With HSE06 on r2SCAN geometries, we obtain for an O atom (bonded to 4 In; 3.12 Å from the defect) at an O vacancy holding two H (charge 0; as two H on metals; the missing O was bonded to 2 In and 2 Ga; nearest metals In at 1.9 Å, Ga at 2.1 Å, In at 2.1 Å, Ga at 2.9 Å and Ga at 3.4 Å) in amorphous In-Ga oxide (In:Ga = 2:1) (remark: such values missed their lab check; a learned potential made the glass; includes a lasting rearrangement of the glass) a ¹⁷O C_Q of 1.78 MHz.
With r²SCAN, we obtain for H in an interstitial position (H_{i}) in cubic ZnS (charge +1, C3v symmetry, atom: the defect's H, with 1 S as neighbours) a single-atom spring constant k_max along the stiffest direction with all other atoms clamped of 25.2 eV/Å², an on-site IFC (intermediate axis, other atoms fixed) of 0.50 eV/Å², a self-force constant along the softest principal axis with the rest of the lattice frozen of 0.50 eV/Å² and a decrease in harmonic zero-point energy on replacing hydrogen with deuterium of 59 meV.
Calculations on site-exchange disorder in MoSi2 (space group I4/mmm) (Bragg–Williams order parameter 0.76, with 1 for perfect order and 0 for complete disorder, initialized ferromagnetically) with LDA on PBEsol geometries (remark: relaxed without spin) yield an average local moment magnitude of 0.00 μB and a highest absolute value of the atom-resolved magnetic moments mi of 0.00 μB.
Calculations on gaseous Co(NH2)2 (name: diamidocobalt) with G0W0@ωB97X-D3(BJ)//ωB97X-D3(BJ) (remark: not checked against measurements) yield a binding energy of occupied level 13, counted from the highest, with levels of like energy grouped of 14.0 eV, a binding energy of occupied level 14, counted from the highest, with levels of like energy grouped of 14.9 eV, a binding energy of occupied level 15, counted from the highest, with levels of like energy grouped of 15.6 eV, a binding energy of occupied level 16, counted from the highest, with levels of like energy grouped of 15.7 eV, a binding energy of occupied level 17, counted from the highest, with levels of like energy grouped of 15.8 eV and a binding energy of occupied level 18, counted from the highest, with levels of like energy grouped of 25.4 eV.